Computed values

[r2SCAN+rVV10] W(110) slab, initially bare, with I surface coverage of 3.5 atoms per square nanometre, in-plane supercell area: 0.85 nm2 (remark: from a provisional projection): average I–W ICOHP of added I bonded to 3 W = -1.90 eV, avg. I-W bond order from ICOBI, added I on 3 W = 0.34